Simulation summary

K6OSe2 (space group No. 164), shear strain of +4.5% between the [1-100] and [0001] directions by DFT-PBEsol -> median energy of the optical transitions 5.378 eV, energy relative to the unstrained cell 2.214 meV/atom, shear stress 0.549 GPa
MgMoN2 (space group P63/mmc), +4.5% shear strain between [11-20] and [0001] by DFT (r2SCAN) -> median energy of the optical transitions 4.849 eV, energy relative to the unstrained cell 11.19 meV/atom, shear stress 8.222 GPa
SnCdCl6 (space group No. 148), at the lattice parameters of CdRhCl6 by DFT (r2SCAN) -> median energy of the optical transitions 8.876 eV
YbI2 (space group Pnnm), +3.6% shear strain between [001] and [100] by EV93 (remark: 4f levels left out) -> median energy of the optical transitions 7.278 eV
zinc metagermanate (space group No. 62) by TASK -> median energy of the optical transitions 11.95 eV
bismuth trifluoride (space group No. 194), under 10 GPa by DFT (LDA) -> median energy of the optical transitions 7.872 eV
Cu2B2S3Se (space group No. 7), -3% uniaxial strain parallel to [100] by DFT-PBEsol -> median energy of the optical transitions 4.966 eV, energy relative to the unstrained cell 6.872 meV/atom, uniaxial stress, positive in tension -4.811 GPa
Mg4SSe2Te (space group No. 39) by BLYP -> median energy of the optical transitions 5.710 eV, energy relative to the I-42m order 5.693 meV/atom
KAlSe2O8 (space group P-3m1), at 8 GPa by DFT-PBEsol -> median energy of the optical transitions 10.25 eV
Bi4CaSrO8 (space group No. 8) by rev-vdW-DF2 -> median energy of the optical transitions 5.733 eV
TiSeS4 (space group No. 10) by DFT (r2SCAN) -> median energy of the optical transitions 2.293 eV
HfZr2S2Se4 (space group No. 156), (0001)-plane biaxial strain: +0.75% by r2SCAN+rVV10 -> median energy of the optical transitions 3.729 eV, energy relative to the unstrained cell 1.216 meV/atom, mean in-plane stress, positive in tension 1.108 GPa
H4GeNBr3 (space group No. 146), at the lattice parameters of H4GeNCl3 by rev-vdW-DF2 (remark: doubtful: it relaxed to a cell whose proportions differ from the given one's by over 8%) -> median energy of the optical transitions 3.507 eV
La2Ba2O5 (space group No. 14) by SCAN -> median energy of the optical transitions 8.591 eV
SnS3 (space group No. 11), under 1.5 GPa by TASK -> median energy of the optical transitions 2.455 eV
MgZnTiO4 (space group Cm) by DFT (r2SCAN) -> median energy of the optical transitions 6.728 eV
ordered ZnSe0.2Te0.8 (space group No. 82), at the lattice parameters of Zn5STe4 by DFT-PBEsol -> median energy of the optical transitions 4.508 eV
Ta2O5 (space group C2/m) by TPSS -> median energy of the optical transitions 7.129 eV
TaCrSr2O6 (space group No. 127) by GW (G0W0 from r2SCAN) (remark: not the ground state) -> median energy of the optical transitions 9.024 eV
calcium hydride fluoride (space group No. 93) by HSE06+BSE -> median energy of the optical transitions 7.175 eV
ZrNaPO5 (space group No. 15), (001)-plane biaxial strain: +3.6% by mBJ -> median energy of the optical transitions 11.48 eV
molybdenum diselenide (space group No. 187), under 1 GPa by mTASK -> median energy of the optical transitions 4.427 eV
WNbAgO6 (space group No. 113) by DFT-PBEsol -> median energy of the optical transitions 5.012 eV
Na2YAsO4 (space group P2/m) by DFT-PBEsol -> median energy of the optical transitions 6.061 eV